formula & symmetry & system & theory & remark & surface energy [J/m²] \\
\hline
Cu3Au-type LiAu₃(1 1 1) & - & t_film = 6.9 Å & MS2 & doubtful: it includes the strain energy of another functional's geometry & 1.02 \\
CoNiAl₂(1 1 0) & #123 & t_film = 4.0 Å & r2SCAN & - & 2.16 \\
LiZrNbCu(0 1 0) & #25 & t_film = 15.2 Å & PBE & - & 1.34 \\
InGaP₂(112̄0) & #156 & t_film = 6.0 Å & r²SCAN+D3(BJ) & - & 0.85 \\
TiNiCu & I4mm & (110) surface, 8.9 Å film & PBEsol & doubtful: it includes the strain energy of another functional's geometry & 1.98 \\
AgCoAl & I4mm & (100) surface, 7.2 Å film & PBE & doubtful: it includes the strain energy of another functional's geometry & 1.87 \\
HfZr2N3 & I4/mmm & (110) surface, 6.8 Å film & PBE & doubtful: it includes the strain energy of another functional's geometry & 1.44 \\
AuAg3 & R-3m & (11-20) surface, 8.6 Å film & PBEsol & - & 1.20 \\
thortveitite-type cadmium pyrovanadate(1 1 0) & - & t_film = 5.4 Å & PBE & doubtful: it includes the strain energy of another functional's geometry & 0.34 \\
indium pyrosilicate (In₂Si₂O₇) & #12 & (1 1 0) slab, t_film = 5.2 Å & PET-MAD-S 1.6 (machine-learned potential) & - & 1.09 \\
Pb₄S₃Se(112̄0) & #166 & t_film = 6.4 Å & SevenNet-l3i5 (machine-learned potential) & - & 0.50 \\
AlSc₂N₃(0 0 1) & #71 & t_film = 4.6 Å & PET-MAD-S 1.6 (machine-learned potential) & - & 3.33 \\
TiCrC₂(112̄0) & #166 & t_film = 7.3 Å & LDA & doubtful: it includes the strain energy of another functional's geometry & 3.46 \\
CuPt-ordered InAlP2 & R3m & (11-20) surface, 8.1 Å film & LAK & doubtful: it includes the strain energy of another functional's geometry & 0.82 \\
ZrTiC₂(112̄0) & #166 & t_film = 9.6 Å & PBEsol & - & 3.57 \\
Al₆As₂PSb₃(0 1 0) & #8 & t_film = 6.2 Å & PBE & doubtful: it includes the strain energy of another functional's geometry & 0.61 \\
CdZnSSe & R3m & (11-20) surface, 6.1 Å film & PET-MAD-S 1.6 (machine-learned potential) & - & 0.47 \\
trigonal tellurium(0001) & - & t_film = 6.0 Å & r2SCAN & - & 0.29 \\
La₂YLuO₆(112̄0) & #156 & t_film = 5.7 Å & PBE & - & 1.06 \\
211 MAX phase Nb₂AlC(101̄0) & - & t_film = 13.4 Å & r2SCAN & - & 2.98 \\
TiTaWMo(0 1 0) & #35 & t_film = 4.5 Å & PBE & doubtful: it includes the strain energy of another functional's geometry & 2.62 \\
rock-salt lithium chloride(1 1 0) & - & t_film = 19.7 Å & SevenNet-0 (machine-learned potential) & - & 0.32 \\
Li3As & Fm-3m & (110) surface, 10.8 Å film & PBE+D3(BJ) & doubtful: it includes the strain energy of another functional's geometry & 1.03 \\
TiTaC₂(112̄0) & #166 & t_film = 9.3 Å & PET-OMAD-S (machine-learned potential) & - & 3.88 \\